[r²SCAN] InIrRhTi (F4̄3m): density of states within about 0.2 eV of the Fermi level = 0.890 states/eV per atom, mean Fermi velocity = 2.764 10⁵ m/s
[HSE] W₂Si (P3̄m1): density of states within about 0.2 eV of the Fermi level = 0.496 states/eV per atom, mean Fermi velocity = 7.321 10⁵ m/s